First-principles data

Crystal  Symmetry  Functional  Drude plasma frequency for light polarized along c [eV]  Direction-averaged ρλ [10⁻¹⁶ Ω m²]  in-plane ρλ product [10⁻¹⁶ Ω m²]  (ρλ)_c [10⁻¹⁶ Ω m²]  Formation energy referenced to the Pm-3m phases of BeNi and AlNi [meV/atom]  Poisson's ratio ν_H in the Hill approximation
Be2AlNi3  P-3m1  GGA-PBE  6.684  6.858  7.050  6.504  57.36  0.368